We ran r2SCAN molecular dynamics on the recoil ejection of O from the surface of reconstructed bare monoclinic HfO$_{2}$(001) (kick along the outward normal to the O atom, which has 4 O-Hf bonds to the surface and lies 2.13 Å below the highest atom, 1.06 nm² cell at 0 K, one trajectory after a recoil of 13.89 eV) and found that its height of the O atom above its initial position at 39.92 fs is 3.53 Å, its height of the O atom above its initial position at 50.64 fs is 4.03 Å, its height of the O atom above its initial position at 63.73 fs is 4.52 Å and its height of the O atom above its initial position at 79.03 fs is 5.01 Å.